sapphire (Al2O3), Mn substitutional on Al, charge +1, spin 3/2, about C3 symmetry, nucleus: Al with 6 O at 1.85 to 1.97 Å, 3.49 Å from the atom with the most spin, mean of 3 alike by DFT-HSE06 (remark: the isotropic part lacks core polarization) -> principal ²⁷Al hyperfine coupling of smallest magnitude 0.42 MHz, intermediate-magnitude principal component of A(²⁷Al) 0.45 MHz, ²⁷Al principal hyperfine constant A_ii (largest in magnitude) 1.99 MHz
all-amorphous SiO2-on-InGaZnO4 stack, Zn atom (bonded to 3 O at 1.86 to 2.25 Å, 1 Zn at 2.59 Å and 1 Ga at 2.79 Å; 1.7 Å from the defect's centre; 0.8 Å into the amorphous InGaZnO4 from the interface) at an O vacancy (charge 0; 2.2 Å into the amorphous InGaZnO4 from the interface) in a stack by r2SCAN ΔSCF on HSE06 geometries (remark: atoms' shifts narrowly missed their lab check; one small model of the interface) -> Zn 2p binding energy shift with respect to the same atom without the defect 0.38 eV
Ir(100) slab, initially bare, with F surface coverage of 10.2 atoms per square nanometre, lateral cell area of 1.18 nm² by r2SCAN+rVV10 (remark: from a provisional projection) -> average ICOHP of the F-Ir bonds for added F coordinated to 2 Ir -2.29 eV, average covalent bond order ICOBI between F and Ir for newly added F bonded to 2 Ir 0.25
beta-Si3N4 [P63/m], C on N's site next to Si on N's site, charge +1, spin 1/2, on the N site with 3 Si at a mean 1.73 Å and the N site with 3 Si at a mean 1.73 Å, about C1 symmetry, nucleus: Si with 3 N at 1.69 to 1.70 Å and 1 Si at 2.32 Å, 2.32 Å from the atom with the most spin by r2SCAN on HSE06 geometries (remark: this charge is never the stable one; the isotropic part lacks core polarization) -> A_iso(²⁹Si) -103 MHz, b(²⁹Si) (A∥ = a + 2b) -20.8 MHz
Ru(acac)2(CO)2 adsorbed on Ru(0001) precovered with 15.7 Zn per nm², 1.59 nm² cell, acac: acetylacetonate by rev-vdW-DF2 -> maximum C–C bond distance in the adsorbate 1.51 Å, longest ruthenium-oxygen bond length in the adsorbate 2.07 Å, longest carbon-oxygen bond length in the adsorbate 1.28 Å, longest ruthenium-carbon bond length in the adsorbate 1.87 Å
reconstructed clean monoclinic HfO2(001) in which each replaced O then gave way to 2 Br, at 0.9 per nm², recoil ejection of HfBr from the surface, outward-normal kick to the whole HfBr group incl. shared ligands, 5 Hf-O and 2 Br-Hf bonds to the surface, Hf 1.92 Å below the highest atom, 1.06 nm² cell, 0 K, one trajectory, 20.49 eV recoil, departing fragment = kicked atoms plus ligands that stayed on them, minus any that broke away by r2SCAN molecular dynamics -> backward pull on the departing fragment at 115.91 fs 4.38 eV/Å, backward pull on the departing fragment at 140.32 fs -0.57 eV/Å, backward pull on the departing fragment at 167.04 fs 2.06 eV/Å, backward pull on the departing fragment at 197.45 fs 4.02 eV/Å, backward pull on the departing fragment at 236.13 fs 2.01 eV/Å, backward pull on the departing fragment at 278.13 fs 1.17 eV/Å
F-terminated Si(100)-(2×1) (one F per dimer atom), one impact of a neutral 25 eV Kr atom, normal incidence at 0 K, aimed 0.1 Å off the highest Si, the path missing an F 1.5 Å above the top by 0.59 Å and a top-level Si by 0.10 Å, z measured downward from the host's highest atom, negative above it by r2SCAN molecular dynamics (remark: one trajectory, not a mean) -> instantaneous projectile kinetic energy (t = 69.9 fs) 4.83 eV, instantaneous projectile kinetic energy (t = 180.5 fs) 0.16 eV, instantaneous projectile kinetic energy (t = 303.5 fs) 1.20 eV, instantaneous projectile kinetic energy (t = 411.5 fs) 1.25 eV, instantaneous projectile kinetic energy (t = 519.5 fs) 1.25 eV
amorphous oxide of In and Ga in the atomic ratio 1:1, H atom (neighbours Ga at 1.59 Å (which has 4 O), In at 2.01 Å (5 O); nearest O at 2.37 and 2.54 Å) at an O vacancy with one H 3.2 Å away (charge -1; as H on metal; the missing O was bonded to 3 In and 1 Ga; the metals nearest to the vacant site are Ga at 1.7 Å, In at 1.8 Å, In at 2.5 Å, Ga at 3.6 Å and Ga at 3.7 Å) by LAK on r2SCAN geometries (remark: such values missed their lab check, which had only other elements; a learned potential made the glass; metals trap two of the electrons, and in HSE06 such forms are almost never as stable as charge +1) -> C_Q(²H) 0.078 MHz, asymmetry parameter of the nuclear quadrupole interaction 0.14
unsupported (011) nanosheet comprising 8 cationic layers of orthorhombic Pca21-Hf0.5Zr0.5O2, polar axis: c, ordering: alternate Hf and Zr planes, adsorbates: none by one-shot HSE06 on r2SCAN+rVV10 orbitals and geometries (remark: not checked against measurements; it may have no barrier to the lower form; only metastable; the k-mesh can miss a band edge) -> ionization potential of the positively poled surface 5.42 eV, ionization energy of the negative polar surface 7.16 eV, electron affinity (EA) on the face with positive polarisation charge 1.45 eV, E_vac − E_CBM at the negative polar face 3.19 eV, calculated band-gap energy (counting any surface states) 3.98 eV
amorphous In-Ga-Zn oxide (In:Ga:Zn = 4:1:1), O atom (neighbours Zn at 1.97 Å (which has 4 O), In at 2.10 Å (6 O), In at 2.11 Å (6 O), In at 2.39 Å (6 O)), defect-free, quenched sample 7, rearranged to a lower form, 1 eV broadening, energy scale calibrated to ZnO's measured peak by r2SCAN with half a core hole (remark: not checked against measurements; a learned potential made the glass) -> peak absorption cross section at the oxygen K edge (1st peak out of 2) 1.19 Mb, O K-edge absorption cross section at the 2nd of 2 peaks 0.80 Mb
indium- and antimony-doped TiO2 anatase (1 In and 1 Sb in place of titanium in 16 formula units), lowest in energy of the arrangements tried, cell shape and volume relaxed, space group P1 by r2SCAN+rVV10 (remark: not checked against measurements) -> effective coordination number of Sb 6, largest antimony shift from the ideal position 0.07 Å, mean bond distance around In 2.100 Å, shortest In bond length 2.056 Å, effective coordination number of In 5.9, largest indium shift from the ideal position 0.04 Å
thermal ALD of CuAl2 on Al/Cu-terminated θ-CuAl2(101) from Cu(hfac)(vtms), then AlCl3, then H2, doses: 10 Pa for 2 s then 100 Pa for 10 s then 100 Pa for 10 s, with 5 s purges, hfac: hexafluoroacetylacetonate, vtms: vinyltrimethylsilane, SiC5H12 by a mean-field microkinetic model on r2SCAN+rVV10//rev-vdW-DF2 (worse than guessing on published processes) (remark: this model missed its lab check; the precursor already loosens a ligand as it lands; the model has no sink for the precursor's carbon, so any that stays limits growth; saturation is unsure, as dense layers rebuild the surface; no growth of CuAl2, with solid C favoured; that may be false, as this functional puts deposition too far uphill) -> net per-cycle Al growth at 200 °C -0.0058 atoms/nm², net per-cycle Cu growth at 200 °C 0.00 atoms/nm², net per-cycle Al growth at 300 °C 0.00 atoms/nm², net per-cycle Cu growth at 300 °C 0.010 atoms/nm²
outward diffusion of F at the Si-terminated C49-TiSi2(021) surface, axes a < c < b, 1.2 F atoms/nm², from its most stable site 2.37 to 4.73 Å deep to that up to 2.37 Å deep by BEEF-vdW + harmonic transition-state theory on rescaled rev-vdW-DF2 geometries and vibrations (remark: not checked against measurements; the real surface would probably be partly covered by its own adatoms; metastable, as a structure with a displaced host atom lies lower; a lower route may have been missed; almost no barrier, so only a formal rate) -> log₁₀ k (T = 200 °C, k in s⁻¹) 12.8, log₁₀ k (T = 300 °C, k in s⁻¹) 12.8, log₁₀ k (T = 400 °C, k in s⁻¹) 12.9
Ge(001)-(2×1):Cl surface, apart from the reacting sites, reaction SiH3CH3(g) → SiH3* + CH3* (dissociative adsorption) at the two atoms of one dimer (bare Ge and bare Ge), 2.56 nm² slab cell by transition-state theory on rev-vdW-DF2//r2SCAN+rVV10 (remark: r2SCAN+rVV10 missed its lab check on barriers; a higher saddle may lie on the way) -> log10 of the reaction rate per free site in s⁻¹ from the gas at 1 Torr and 300 °C -7.2, log10 of the reaction rate per free site in s⁻¹ from the gas at 1 Torr and 400 °C -6.0, log10 of the reaction rate per free site in s⁻¹ from the gas at 1 Torr and 500 °C -5.0, log10 k (s⁻¹) for barrier crossing from the adsorbed state, 300 °C -3.0, log10 k (s⁻¹) for barrier crossing from the adsorbed state, 400 °C -0.8, log10 k (s⁻¹) for barrier crossing from the adsorbed state, 500 °C 0.9
an NbOI2-type monolayer of HfOCl2, in a form with no polar shift, on the polar form's lattice by DFT-PBEsol (remark: not checked against measurements; it has no polar well) -> energy referenced to the polar configuration 0.0 meV per 8-atom cell
clean InN(10-10), reaction GaCl3(g) → GaCl2* + Cl* (dissociative adsorption; GaCl2 goes to the In atom and Cl to the N atom) at two top atoms that face each other across a trough (bare In and bare N), 1.61 nm² cell by rev-vdW-DF2//r2SCAN+rVV10 (remark: r2SCAN+rVV10 missed its lab check on barriers; a carrier lies partly on the slab's underside) -> energy barrier measured from the adsorbed state 1.95 eV, transition-state energy relative to the separated reactants -1.18 eV, reverse reaction barrier 0.08 eV
wurtzite GaN [P63mc], Nb on Ga's site, charge +1, 1 unpaired electron, no free-carrier scattering, 1e20 defects/cm³ by r2SCAN + T-matrix and Boltzmann transport (remark: this method missed its lab check on dopants that give free carriers; the defect's scattering is probably a little low; leaves out scattering by the defect's spin or reorientation) -> lattice thermal conductivity perpendicular to the c axis at 300 K 104 W/m·K, κ_ph(300 K) along c 102 W/m·K
CH3CH(CH3)C(CH3)CH3* → CH3C(CH3)C(CH3)CH3* + H* on Al/Ru-terminated RuAl(110) by optB88-vdW//rev-vdW-DF2 (remark: the same calculation in rev-vdW-DF2 missed its lab check) -> E_a from the adsorbed reactant 0.02 eV
InN (P63mc) with C on 6.25% of the In sites (2.0×10²¹ cm⁻³), periodic array of neutral dopants, at the undoped r2SCAN lattice, site symmetry m, no spin-orbit coupling by DFT-r2SCAN (remark: not checked against measurements; the host is distorted throughout the cell) -> Fermi level referenced to the CBM in the charged, jellium-compensated undoped cell with as many conduction electrons 2.067 eV
amorphous In2O3, O atom (bonded to 4 In; 3.31 Å from the defect) at an O vacancy with one H 2.1 Å away (charge -1; as H on metal; the missing O was bonded to 3 In; the metals nearest to the vacant site are In at 1.6 Å, In at 1.8 Å, In at 2.1 Å, In at 3.6 Å and In at 3.8 Å) by DFT-r2SCAN (remark: such values missed their lab check; a learned potential made the glass; it may ionize in a larger cell; metals trap two of the electrons, and in HSE06 such forms are almost never as stable as charge +1) -> ¹⁷O C_Q -1.84 MHz, asymmetry parameter of the nuclear quadrupole interaction 0.86
alpha-cristobalite SiO2 (101) surface carrying 4.9 × 10¹⁴ single silanols/cm², band of the antisymmetric C-H stretch of CH3 bonded to C (2 modes per cell) at the reacting site after the step O-SiMe3* + ZnEt2 → O-ZnEt* + SiMe3Et (earlier: SiMe3(NMe2) binds at O-H and loses NMe2 as HNMe2), lateral cell size 1.6 nm² by r2SCAN+rVV10 (remark: not checked against measurements; the product may have lower forms) -> infrared band strength per cell for out-of-plane polarisation 19 km/mol
amorphous phase of In-Ga-Zn-O with 1:3:6 cation stoichiometry, Zn atom (bonded to 4 O; 3.08 Å from the defect) at interstitial H (charge -1; as a hydroxyl; nearest metals Zn at 2.3 Å, Zn at 2.4 Å, Ga at 2.6 Å, Zn at 2.6 Å and In at 3.0 Å) by LAK on r2SCAN geometries (remark: such values missed their lab check; a learned potential made the glass; metals trap two of the electrons, and in HSE06 such forms are almost never as stable as charge +1; includes a lasting rearrangement of the glass) -> ⁶⁷Zn quadrupolar coupling constant C_Q 16.9 MHz
a free-standing (101) film of 6 cation layers cut from tetragonal (P42/nmc) ZrO2, indexed on a 3.6 × 3.6 × 5.2 Å cell, bare, doped with 1 La for Zr and 1 F for O per 45 Å² cell, dopants in the second cation layer by one-shot HSE06 on r2SCAN+rVV10 orbitals and geometries (remark: the same calculation in r2SCAN+rVV10 missed its lab check) -> segregation energy E_seg relative to the centre of the film (negative if favourable) -0.428 eV per La
alpha-AlF3, Bi substitutional on Al by G0W0@r2SCAN + r2SCAN relaxation energies (remark: spin-orbit coupling matters here, and is left out; the host's gap may be too narrow; not converged with the cell's size; not checked against measurements) -> charge-state transition level (0/+1) referenced to the VBM 3.78 eV